DFT results

At the r²SCAN with HSE06's shift level, amorphous Ta0.57Hf0.43O2.285 (remark: a learned potential made the glass) shows a computed Tauc gap energy ET of 4.78 eV and a real part of the refractive index at 633 nm of 2.075.
At the r2SCAN level, amorphous SiOxNy (N/(N+O) = 0.2) (remark: a learned potential made the glass) shows a formation energy per atom (ΔEf) of -2.458 eV per atom.
At the r²SCAN+rVV10 level, amorphous Ta0.63Ga0.37O2.13 (remark: a learned potential made the glass) shows a mass density (ρ) of 6.745 g cm⁻³, an E-modulus of 88.5 GPa, an avg. CN of cations of 5.19, an average distance between bonded atoms of 1.933 Å and a formation energy per atom (E_form) of -2.70 eV per atom.
At the r²SCAN+rVV10 level, amorphous Hf0.31Al0.3Ti0.21Y0.18O1.76 (remark: a learned potential made the glass) shows a mass density (ρ) of 5.974 g cm⁻³, an E-modulus of 141 GPa, an avg. CN of cations of 5.73, an average distance between bonded atoms of 2.044 Å and a formation energy per atom (E_form) of -3.52 eV per atom.
At the r2SCAN level, amorphous B16Fe71Zr13 (remark: a learned potential made the glass) shows a mass density (ρ) of 7.235 g cm⁻³, an average coordination number of 12.1, an average distance between bonded atoms of 2.580 Å and a formation energy per atom (E_form) of -0.00676 eV per atom.
According to r²SCAN with HSE06's shift, amorphous Ba10Te90 oxide (remark: a learned potential made the glass) has a computed Tauc gap energy ET of 3.55 eV and a real part of the refractive index at 633 nm of 2.157.
According to r2SCAN, amorphous Ta0.84Al0.16O2.34 (remark: a learned potential made the glass) has an εs of 15.8.
According to r²SCAN with HSE06's shift, amorphous Zr47Hf30Ti23 oxide (remark: a learned potential made the glass) has a computed Tauc gap energy ET of 4.54 eV and a real part of the refractive index at 633 nm of 2.195.
At the r2SCAN level, amorphous Fe80B12Si8 (remark: a learned potential made the glass) shows a mass density (ρ) of 7.202 g cm⁻³, an average coordination number of 12.3, an average distance between bonded atoms of 2.513 Å and a formation energy per atom (E_form) of 0.000632 eV per atom.
According to r²SCAN+rVV10, amorphous Hf0.44W0.37Al0.19O2.275 (remark: a learned potential made the glass) has a mass density (ρ) of 6.571 g cm⁻³, an avg. CN of cations of 5.37, an average distance between bonded atoms of 1.953 Å and a formation energy per atom (E_form) of -2.94 eV per atom.
At the r2SCAN level, amorphous Zr0.69Sr0.18Ti0.13O1.82 (remark: a learned potential made the glass) shows an εs of 21.5.
According to r²SCAN+rVV10, amorphous As15Ge37Sb13Te35 (remark: a learned potential made the glass) has a mass density (ρ) of 5.449 g cm⁻³, an E-modulus of 29.1 GPa, an average coordination number of 3.07, an average distance between bonded atoms of 2.643 Å and a formation energy per atom (E_form) of 0.0819 eV per atom.
At the r²SCAN+rVV10 level, amorphous Si62Mg17La11Al10 oxynitride with 20% N (remark: a learned potential made the glass) shows a mass density (ρ) of 3.200 g cm⁻³, an E-modulus of 103 GPa, an avg. CN of cations of 4.46, an average distance between bonded atoms of 1.895 Å and a formation energy per atom (E_form) of -2.68 eV per atom.
At the r²SCAN with HSE06's shift level, amorphous Ge14Sb22Se64 (remark: a learned potential made the glass) shows a real part of the refractive index at 1550 nm of 2.867.
At the r²SCAN with HSE06's shift level, amorphous Al0.35Hf0.23Y0.23Ti0.19O1.71 (remark: a learned potential made the glass) shows a computed Tauc gap energy ET of 4.55 eV and a real part of the refractive index at 633 nm of 1.996.
According to r²SCAN with HSE06's shift, amorphous Zn0.51Sn0.33Mg0.16O1.33 (remark: a learned potential made the glass) has a real part of the refractive index at 633 nm of 2.021.
At the r²SCAN+rVV10 level, amorphous Hf65Ta25Zr10 oxide (remark: a learned potential made the glass) shows a mass density (ρ) of 8.796 g cm⁻³, an E-modulus of 132 GPa, an avg. CN of cations of 6.34, an average distance between bonded atoms of 2.082 Å and a formation energy per atom (E_form) of -3.53 eV per atom.
According to r²SCAN with HSE06's shift, amorphous La64Si20Hf16 oxynitride with 50% N (remark: a learned potential made the glass) has a computed Tauc gap energy ET of 3.26 eV and a real part of the refractive index at 633 nm of 2.328.
According to r²SCAN with HSE06's shift, amorphous As29Ge38Se33 (remark: a learned potential made the glass) has a real part of the refractive index at 1550 nm of 3.747.
At the r²SCAN+rVV10 level, amorphous In34Ga29Sn27Si10 oxide (remark: a learned potential made the glass) shows a mass density (ρ) of 5.902 g cm⁻³, an E-modulus of 113 GPa, an avg. CN of cations of 5.28, an average distance between bonded atoms of 2.022 Å and a formation energy per atom (E_form) of -1.96 eV per atom.
At the r²SCAN with HSE06's shift level, amorphous Sn0.58Ge0.28In0.14O1.93 (remark: a learned potential made the glass) shows a real part of the refractive index at 633 nm of 2.000.
At the r²SCAN+rVV10 level, amorphous Hf0.39Al0.21La0.2Ti0.2O1.795 (remark: a learned potential made the glass) shows a mass density (ρ) of 6.619 g cm⁻³, an E-modulus of 135 GPa, an avg. CN of cations of 6.07, an average distance between bonded atoms of 2.134 Å and a formation energy per atom (E_form) of -3.58 eV per atom.
At the r2SCAN level, amorphous Zn0.69In0.31O1.155 (remark: a learned potential made the glass) shows an εs of 12.9.
According to r²SCAN+rVV10, amorphous Ge14Sb23Se7Te56 (remark: a learned potential made the glass) has a mass density (ρ) of 5.587 g cm⁻³, an E-modulus of 20.6 GPa, an average coordination number of 2.64, an average distance between bonded atoms of 2.765 Å and a formation energy per atom (E_form) of -0.00229 eV per atom.